{"formula": "Lu5Ge3", "sg": "P63/mcm", "case": "(10-12) surface", "xc": "r²SCAN", "surface energy [J/m²]": 1.31}
{"formula": "KPt4Si4", "sg": "I422", "case": "(210) surface", "xc": "r²SCAN", "surface energy [J/m²]": 1.09}
{"formula": "orthorhombic CaHf4N6(130) surface", "sg": "Cmcm", "xc": "r²SCAN", "surface energy [J/m²]": 1.55}
{"formula": "orthorhombic lead zirconium oxide(100) surface", "sg": "Amm2", "xc": "r²SCAN", "surface energy [J/m²]": 0.93}
{"formula": "monoclinic BaCaFeN2(001) surface", "sg": "C2/m", "xc": "r²SCAN", "surface energy [J/m²]": 0.45}
{"formula": "triclinic Nb3S5(10-1) surface", "sg": "P1", "xc": "r²SCAN", "surface energy [J/m²]": 0.65}
{"formula": "Er2Pd5Au5", "sg": "C2/m", "case": "(20-1) surface", "xc": "RPBE", "surface energy [J/m²]": 0.86}
{"formula": "Ir3Zn", "sg": "P63/mmc", "case": "(0001) surface", "xc": "r²SCAN", "surface energy [J/m²]": 1.86}
{"formula": "triclinic Ag4Zn3Al2(212) surface", "sg": "P-1", "xc": "r²SCAN+rVV10", "surface energy [J/m²]": 1.18}
{"formula": "orthorhombic TaNbW(001) surface", "sg": "Fmm2", "xc": "GGA-PBEsol", "surface energy [J/m²]": 2.58}
{"formula": "triclinic ordered Ge0.1875Si0.8125(1-22) surface", "sg": "P1", "xc": "r²SCAN", "remark": "may be polar", "surface energy [J/m²]": 1.58}
{"formula": "Sr2Ni9Ga", "sg": "Cmmm", "case": "(101) surface", "xc": "r²SCAN", "surface energy [J/m²]": 1.49}
{"formula": "Ta2ZnGa5", "sg": "P-4m2", "case": "(111) surface", "xc": "r²SCAN", "surface energy [J/m²]": 1.58}
{"formula": "orthorhombic Y2Ru2Ga(112) surface", "sg": "Immm", "xc": "r²SCAN", "surface energy [J/m²]": 1.35}
{"formula": "orthorhombic Gd2GaSn(001) surface", "sg": "Amm2", "xc": "r²SCAN", "surface energy [J/m²]": 0.83}
{"formula": "Y3CuGe2", "sg": "Pnma", "case": "(013) surface", "xc": "r²SCAN+rVV10", "surface energy [J/m²]": 1.34}